Simulation summary

zincite (zinc oxide), copper–aluminum defect pair (Cu_{Zn}–Al_{Zn}), charge +1, spin 1/2, about Cs symmetry, nucleus: Zn with 4 O at 1.97 to 1.99 Å, 3.18 Å from the atom with the most spin, mean of 2 alike; HSE (remark: the isotropic part lacks core polarization); smallest-magnitude principal value of the ⁶⁷Zn hyperfine tensor: -1.35 MHz; intermediate-magnitude principal value of the ⁶⁷Zn hyperfine tensor: -1.53 MHz; ⁶⁷Zn HFC tensor eigenvalue of greatest magnitude: -2.00 MHz
rutile SnO2 (P42/mnm), Ga on Sn's site next to Zn on Sn's site, charge -2, spin 1/2, about Cs symmetry, nucleus: Zn with 6 O at 2.04 to 2.29 Å, part of the defect, 2.29 Å from the atom with the most spin; HSE (remark: the isotropic part lacks core polarization); smallest-magnitude principal value of the ⁶⁷Zn hyperfine tensor: -4.91 MHz; intermediate-magnitude principal value of the ⁶⁷Zn hyperfine tensor: -5.07 MHz; ⁶⁷Zn HFC tensor eigenvalue of greatest magnitude: -5.65 MHz
α-alumina, zinc–calcium defect pair (Zn_{Al}–Ca_{Al}), charge -1, spin 1/2, about C1 symmetry, nucleus: Zn with 5 O at 1.90 to 2.25 Å, part of the defect, 2.33 Å from the atom with the most spin; HSE (remark: the isotropic part lacks core polarization); smallest-magnitude principal value of the ⁶⁷Zn hyperfine tensor: -14.5 MHz; intermediate-magnitude principal value of the ⁶⁷Zn hyperfine tensor: -17.1 MHz; ⁶⁷Zn HFC tensor eigenvalue of greatest magnitude: -21.9 MHz
wurtzite aluminum nitride, zinc–lithium defect pair (Zn_{Al}–Li_{Al}), charge -1, spin 1, about Cs symmetry, nucleus: Zn with 4 N at 1.98 to 2.04 Å, part of the defect, 3.16 Å from the atom with the most spin; HSE (remark: the isotropic part lacks core polarization); smallest-magnitude principal value of the ⁶⁷Zn hyperfine tensor: -9.06 MHz; intermediate-magnitude principal value of the ⁶⁷Zn hyperfine tensor: -10.8 MHz; ⁶⁷Zn HFC tensor eigenvalue of greatest magnitude: -15.2 MHz